First-principles data

crystal & symmetry & system & method & remark & mean atomic volume [Å^3/atom] \\
\hline
MnCu3 & Pm-3m & - & DFT-PBEsol & not the ground state & 12.0 \\
Mo2Pt3 & P3m1 & at 12 GPa & DFT-PBEsol & - & 14.5 \\